First-principles data

## PbZnO3 (R-3)
r2SCAN meta-GGA results
total magnetic moment per atom: 0.00 Bohr magnetons per atom

## GdCd4O(BO3)3 (Cm)
HSE06 hybrid DFT results
calculated band gap: 3.71 eV

## Mg3Sb2 (Ia-3)
r²SCANh results
enthalpy of formation: -0.55 eV per atom
measured: Mg3Sb2 (P-3m1): formation enthalpy -0.591 eV/atom

## Ti2RuO (C2/m)
r2SCAN meta-GGA results
crystal density: 6.98 g/cm3
E_compound − E_competing phases: 76 meV per atom
E_coh: 6.37 eV per atom
density of states at the Fermi energy: 0.26 per eV per atom

## Mn3Co (P42/mnm)
r2SCAN meta-GGA results
bulk modulus B: 108 GPa

## Pd6GeSb2 (P-62m)
r2SCAN meta-GGA results
crystal density: 10.52 g/cm3
E_compound − E_competing phases: 8 meV per atom
E_coh: 4.19 eV per atom
density of states at the Fermi energy: 0.48 per eV per atom

## Mn2NiCu2 (P42/m)
r2SCAN meta-GGA results
enthalpy of formation: -0.07 eV per atom

## V3CP (Pnma), (101) facet
r2SCAN meta-GGA results
E_surf: 2.06 J/m²